crystal	space group	theory	remark	enthalpy of mixing ΔH_mix from the Ibam end members Mg2RhCoSb2 and Mg2NiCoSb2 [meV per atom]
Mg4NiRhCo2Sb4	I222	HISS	doubtful: it includes the strain energy of another functional's geometry	-23.43